Calculated properties

WMo2Ge6 in Immm, (010) surface, 12.3 Å film | r2SCAN+SOC | work function: 4.52 eV